First-principles data

Within r2SCAN+U+V (U and V by linear response), MgMnTe₂ (P4̄m2) (element: Mn) is found to have a largest moment of an atom by r2SCAN+U+V of 4.61 μB.